Crystal, Functional, Remark, Result
WSi2(001) on TeO3(01-12), r2SCAN+rVV10, -, shortest distance across 1.59 Å; interface dipole -3.44 eV
Fm-3m SrF2(111) on Pm-3m NiAl(111), r2SCAN+rVV10, carriers leaked into the film; this method missed its lab check, electronic permittivity of the film along the normal 2.18
Cmcm Ta3N5(001) on Pnma Sr2Si(001), r2SCAN+rVV10 with HSE06 band edges, -, valence offset (film less substrate) -2.08 eV; conduction offset (film less substrate) -0.63 eV
Cr–F-terminated diamond(001) interface, r2SCAN with HSE06 band edges, this method failed its lab check, electron barrier 1.44 eV; hole barrier 3.86 eV
I-42m Cu2CdGeTe4(110) on Cmc21 Al4CO4(010), r2SCAN+rVV10 with HSE06 band edges, -, valence offset (film less substrate) 3.03 eV; conduction offset (film less substrate) -1.65 eV
ScNi2–Ge(110) interface, r2SCAN with HSE06 band edges, this method failed its lab check, electron barrier 0.57 eV; hole barrier 0.08 eV
GaN/a-Sc0.8Ga0.2O1.5 interface, r2SCAN with hybrid band edges, a learned potential made the glass; this method failed a lab check: barrier for electrons, electron barrier 1.533 eV
"Ru2Si–Si(111) interface, with segregated P", r2SCAN with HSE06 band edges, this method failed its lab check, electron barrier 0.53 eV; hole barrier 0.58 eV